When (cyclopentadienyl)tris(dimethylamido)zirconium adsorbed on a full inhibitor layer of (dimethylamino)trimethylsilane (bound by SiMe3(NMe2) + H* → SiC3H9* + C2H7N; 2.5 per nm²) on a-HfO2 slab with 6.7 surface OH per nm² (1.19 nm² surface unit cell) is calculated with transition-state theory on r²SCAN+rVV10 (remark: not checked against measurements; one patch of a glass that a learned potential made; with estimated vibrations), the Arrhenius activation energy of molecular desorption (250 °C) is 0.67 eV, the log10 of the prefactor of molecular desorption in s⁻¹ (250 °C) is 19.0, the log10 of the rate constant of molecular desorption in s⁻¹ (150 °C) is 11.0 and the log10 of the rate constant of molecular desorption in s⁻¹ (250 °C) is 12.6.